NaV<sub>3</sub>S<sub>2</sub>O<sub>14</sub> (space group R32, rhombohedral) was studied in PBE+U, where its largest on-site spin moment equals 0.000 μB. Within DFT (r2SCAN), FePtGe<sub>2</sub> (space group P2<sub>1</sub>, monoclinic) (+2.4% equibiaxial strain in (001)) is found to have a largest on-site spin moment of 2.383 μB.